Computed values

a (110) superlattice of perovskite SrTiO3 and BaZrO3, 3 and 1 cation planes in turn, stress-free by HSE06 on r2SCAN+rVV10 geometries (remark: not checked against measurements) => total energy minus the combined energy of 0.75 SrTiO₃ and 0.25 BaZrO₃, each in the perovskite structure 120.4 meV per formula unit